1. NbZnAgO4 (I-4, No. 82), (001) in-plane biaxial strain of +0.75%: HSE06 volume per atom 17.0 Å3/atom
2. Y5P (R-3m): PBEsol C33 77.77 GPa, C44 21.28 GPa, polycrystalline Poisson's ratio ν (Hill average) 0.273, polycrystalline longitudinal elastic wave velocity v_l 4.153 km/s, polycrystalline transverse sound velocity 2.322 km/s, Debye temperature Θ_D from the average sound velocity 249.7 K
3. CdNaSi (P4/nmm, No. 129): r²SCAN mean density of states in a window of roughly ±0.2 eV centred on E_F 0.357 states/eV per atom
4. RbSc2TlSe4 (P-6m2): WC computed band-gap energy 1.14 eV
5. Zn2HgCd2Te5 (R3m, No. 160), R3m atomic arrangement with 10% mixed pairs: HSE06 (remark: doubtful: it includes the strain energy of another functional's geometry) total energy with respect to the R3m configuration with 20% unlike-atom pairs 0.197 meV atom⁻¹
6. Ag4AuSc5 (P4/mmm, No. 123): r²SCAN volume per atom 19.8 Å3/atom
7. Al5As3Se3 (Pmm2, No. 25), under an applied pressure of 0.5 GPa: SCAN+rVV10 hole effective mass m_h* harmonically averaged over directions 0.955 m_e
8. Rh3CaGe2 (P6/mmm, No. 191), -2% [0001] uniaxial strain: r²SCAN volume per atom 16.9 Å3/atom
9. Al2In3P2N2As (Pm, No. 6), +3% [001] uniaxial strain: PBEsol volume per atom 19.6 Å3/atom
10. Al4Ti (I4/m, No. 87): HSE06 heat of formation -0.23 eV per atom
11. CdMgSeTe (R3m, No. 160): PBEsol (remark: doubtful) ε(0) 9.4
12. AlBaTe2F (P4/mmm, No. 123): RPA@r2SCAN heat of formation -1.73 eV per atom